First-principles data

Calculations on Y₂Cu₂In (P4/mbm) (+2.4% strain applied along the [110] axis) with optB88-vdW yield a mean density of states in a window of roughly ±0.2 eV centred on EF of 0.786 states/eV per atom.

Calculations on Y3Sc3C2 (C2/m) (C2/m order with 50% unlike pairs) with TM yield a mean density of states in a window of roughly ±0.2 eV centred on EF of 1.143 states/eV per atom.

Calculations on NiSe₂ (R3̄m) (at the lattice parameters of NiS₂) with rVV10 yield a mean density of states in a window of roughly ±0.2 eV centred on EF of 0.613 states/eV per atom and a mean Fermi speed of 4.365 10⁵ m/s.

With PBEsol, we obtain for MgPb2Sn2Se5 (R3m) (on the lattice of MgPb2Sn2S5) a mean density of states in a window of roughly ±0.2 eV centred on EF of 0.061 states/eV per atom.

Calculations on SrAg3Al2 (P6/mmm) (+1.5% uniaxial strain along [0001]) with r2SCAN+rVV10 yield a mean density of states in a window of roughly ±0.2 eV centred on EF of 0.438 states/eV per atom, an energy difference ΔE with respect to the unstrained lattice of 1.367 meV atom⁻¹ and an applied uniaxial stress (σ > 0 for tension) of 1.458 GPa.

Calculations on W3Si2 (P4/mbm) (+1% biaxial strain in the (001) plane) with r2SCAN-L yield a mean density of states in a window of roughly ±0.2 eV centred on EF of 0.511 states/eV per atom.

With r2SCAN+rVV10, we obtain for HfNbSe₂Te₂ (Cm) a mean density of states in a window of roughly ±0.2 eV centred on EF of 0.472 states/eV per atom.

Calculations on MnRhCu₆ (Fmmm) with PBEsol yield a mean density of states in a window of roughly ±0.2 eV centred on EF of 0.473 states/eV per atom, a DOS spin polarization near EF of -29.25 % and a highest spin moment of any atom of 3.599 μB.

Calculations on Cu₃ZnTe₄ (P4̄3m) with LDA yield a mean density of states in a window of roughly ±0.2 eV centred on EF of 0.527 states/eV per atom.

Calculations on CrRu₂Rh₆ (C2/m) ((001) plane strained biaxially by +1.2%) with PBEsol yield a mean density of states in a window of roughly ±0.2 eV centred on EF of 1.128 states/eV per atom, an energy difference ΔE with respect to the unstrained lattice of 7.050 meV atom⁻¹ and a half-trace of the in-plane stress tensor (compression negative) of 6.865 GPa.

With TM, we obtain for CoIn₂Si₂ (C2/m) a mean density of states in a window of roughly ±0.2 eV centred on EF of 0.487 states/eV per atom.

With MVS, we obtain for SrNbPO₂ (P4/mmm) a mean density of states in a window of roughly ±0.2 eV centred on EF of 0.062 states/eV per atom.

Calculations on Ti₃GaC (Pm3̄m) (+3% biaxial strain in (001), no Poisson relaxation) with r2SCAN-L yield a mean density of states in a window of roughly ±0.2 eV centred on EF of 0.707 states/eV per atom, an energy difference ΔE with respect to the unstrained lattice of 27.71 meV atom⁻¹ and a half-trace of the in-plane stress tensor (compression negative) of 10.24 GPa.

With r2SCAN+rVV10, we obtain for PbCrF₆ (R3̄m) a mean density of states in a window of roughly ±0.2 eV centred on EF of 0.649 states/eV per atom, a DOS spin polarization near EF of 100 % and a highest spin moment of any atom of 2.038 μB.

Calculations on La₂NiLiSi₄ (Amm2) with r²SCAN yield a mean density of states in a window of roughly ±0.2 eV centred on EF of 0.277 states/eV per atom.

With HSE06, we obtain for Hf3Co2Cu3 (P-62m) a mean density of states in a window of roughly ±0.2 eV centred on EF of 0.459 states/eV per atom.

Calculations on Pt₂AuSn₄ (R3̄m) ((0001) plane strained biaxially by +1%) with r²SCAN yield a mean density of states in a window of roughly ±0.2 eV centred on EF of 0.310 states/eV per atom, an energy difference ΔE with respect to the unstrained lattice of 2.572 meV atom⁻¹ and a half-trace of the in-plane stress tensor (compression negative) of 1.834 GPa.

With PBEsol, we obtain for Fe₅Pt₃ (I4/mmm) a mean density of states in a window of roughly ±0.2 eV centred on EF of 0.924 states/eV per atom, a DOS spin polarization near EF of -53.45 %, a Voigt–Reuss–Hill shear modulus of 75.21 GPa, an isotropic Young's modulus in the Voigt–Reuss–Hill (VRH) scheme of 201.7 GPa, an elastic modulus C11 of 270.0 GPa and an elastic modulus C12 of 189.9 GPa.

With r2SCAN+SOC, we obtain for ordered LaPd₂Ga₀.₅Al₁.₅ (P4̄m2) a mean density of states in a window of roughly ±0.2 eV centred on EF of 0.633 states/eV per atom.

With rev-vdW-DF2, we obtain for VSnTaS₆ (Cm) a mean density of states in a window of roughly ±0.2 eV centred on EF of 0.405 states/eV per atom, a DOS spin polarization near EF of 27.93 % and a highest spin moment of any atom of 0.901 μB.

With HSE06, we obtain for Pt₂RuAl₄ (R3m) (remark: doubtful: the average over energy may be far from the value at the Fermi level itself, and can even change the other way) a mean density of states in a window of roughly ±0.2 eV centred on EF of 0.388 states/eV per atom.

Calculations on ordered YZrSe₁.₅S₁.₅ (Pm) with rev-vdW-DF2 (remark: doubtful) yield a mean density of states in a window of roughly ±0.2 eV centred on EF of 0.278 states/eV per atom.

With PBEsol, we obtain for Au₂Al₂C₃ (R3m) a mean density of states in a window of roughly ±0.2 eV centred on EF of 0.410 states/eV per atom.

Calculations on ScNbBi (I4/mmm) with r²SCAN yield a mean density of states in a window of roughly ±0.2 eV centred on EF of 0.657 states/eV per atom.